First-principles data

Li2Sn3(P2O7)2 (space group P-1) / HSE06 hybrid DFT / net magnetic moment 0.00 μB/atom
orthorhombic Cl1 Cs3 O1 (space group Pnma) / r²SCAN+rVV10 / net magnetic moment 0.00 μB/atom
orthorhombic Ni1 Si3 Th2 (space group Fmmm) / r2SCAN meta-GGA / net magnetic moment 0.00 μB/atom
monoclinic Ca1 O8 Si2 Sr3 (space group C2/c) / r2SCAN meta-GGA / formation energy -3.29 eV/atom
triclinic Cd4 Ga5 K1 S12 (space group P1) / r²SCAN+rVV10 / shear modulus 18 GPa / Young's modulus 48 GPa
tetragonal Be1 Ca2 O7 Si2 (space group P-42<sub>1</sub>m) / HSE06 hybrid DFT / theoretical band gap 6.89 eV
monoclinic C<sub>2</sub>H<sub>4</sub>O<sub>2</sub>N<sub>2</sub> (space group P2<sub>1</sub>/c) / r²SCAN+rVV10 / formation energy -0.23 eV/atom
AgCu7Sb8F48 (space group Fm-3m) / r2SCAN meta-GGA / density 3.75 g/cm³ / energy above competing phases 65 meV/atom / cohesive energy 3.62 eV/atom
triclinic Fe8 O9 (space group P-1) / r²SCAN+U / net magnetic moment 0.00 μB/atom
monoclinic As2 P6 Sr5 (space group C2/m) / r²SCAN+rVV10 / net magnetic moment 0.00 μB/atom
ungemachite (K<sub>3</sub>Na<sub>8</sub>Fe(NO<sub>3</sub>)<sub>2</sub>(SO<sub>4</sub>)<sub>6</sub>·6H<sub>2</sub>O), (10-11) surface plane / r²SCAN+U+rVV10 / surface energy 0.40 J/m2
hexagonal B1 Rh3 Sb1 (10-11) surface (space group P6<sub>3</sub>/mmc) / r2SCAN meta-GGA / surface energy 1.57 J/m2